First-principles data

Q: What does HSE06 give for cristobalite-type AlPO4 (I-4) ((001) in-plane biaxial strain of -1%)?
A: The out-of-plane strain ε_⊥ for the (001) orientation is 0.460 %.